Simulation summary

La<sub>3</sub>YCo<sub>2</sub> [C2/m] was studied in r²SCAN, where its net magnetic moment equals 0.06 μB/atom.

Li2(SH)(SeH) [Pmc21] was studied in r2SCAN shifted to the HSE06 gap, where its refractive index at long wavelengths equals 1.80, its electronic permittivity equals 3.24, its refractive index at 589 nm equals 1.84, its birefringence at long wavelengths equals 0.072, its birefringence at 589 nm equals 0.073 and its Abbe number equals 29.

BaLa<sub>5</sub>S<sub>8</sub> [I-4] was studied in r²SCAN, where its permittivity at 633 nm (ε1) equals 6.3 and its permittivity at 633 nm (ε2) equals 0.88.

NaAgPb<sub>2</sub>Cl<sub>6</sub> [R3] was studied in r2SCAN+rVV10 shifted to the HSE06 gap, where its onset of direct absorption at 1 per μm equals 4.71 eV, its calculated onset above band gap equals 0.04 eV, its onset of direct absorption at 10 per μm equals 4.77 eV, its direct absorption at 589 nm equals 0.00 per μm and its efficiency of an ideal solar cell 0.5 μm thick by direct absorption equals 0.0 %.

AgMoCl<sub>6</sub> [R-3] was studied in r2SCAN+U+rVV10, where its site moments (Ag) equals -0.18 μB, its site moments (Mo) equals 1.17 μB and its site moments (Cl) equals -0.06 μB.

Within r2SCAN+rVV10 shifted to the HSE06 gap, Ba<sub>2</sub>SiSe<sub>4</sub> [P2<sub>1</sub>/m] is found to have a refractive index at 589 nm (nearly perpendicular to the bc plane) of 2.41, a refractive index at 589 nm (along b) of 2.42 and a refractive index at 589 nm (at 8° from c) of 2.47.

Ho<sub>5</sub>PdBi<sub>2</sub> [Pnma] was studied in r2SCAN+rVV10, where its mean Bader basin volume (Ho) equals 20.4 Å³, its mean Bader basin volume (Pd) equals 34.7 Å³ and its mean Bader basin volume (Bi) equals 40.2 Å³.

La<sub>4</sub>Rh<sub>7</sub>Ga<sub>6</sub> [Im-3m] was studied in r²SCAN, where its electrons per atom (filled shells, Ga 4s) equals 1.2, its band centre from the Fermi level (filled shells, Ga 4s) equals -6.38 eV, its electrons per atom (filled shells, Ga 4p) equals 2.0 and its band centre from the Fermi level (filled shells, Ga 4p) equals -2.51 eV.